First-principles data

Sc3CS2 [C2/m]
functional: r2SCAN
mean Bader effective charge QB of Sc: 1.72 e
mean Bader effective charge QB of C: -2.24 e
mean Bader effective charge QB of S: -1.47 e

tetragonal Pb2Na2CsBr7 [I4/mmm, #139]
functional: r2SCAN shifted to the HSE06 gap+SOC
theoretical offset of the absorption onset above the band gap: 0.00 eV
E_onset (direct absorption, α = 10/μm): 2.63 eV
direct optical absorption coefficient α at λ = 589 nm: 1.2 per μm
ideal PCE at 0.5 μm absorber thickness (direct transitions only): 28.1 %

orthorhombic V3Sr4O10 [Immm, #71]
functional: r2SCAN+U
maximum integrated spin magnetization within an atomic sphere: 1.01 μ_B

orthorhombic ScCa2O3 [Immm, #71]
functional: r2SCAN
stiffness coefficient c11: 264 GPa
stiffness coefficient c12: 61.6 GPa
stiffness coefficient c13: 90.2 GPa
stiffness coefficient c22: 283 GPa
stiffness coefficient c23: 64.4 GPa
stiffness coefficient c33: 266 GPa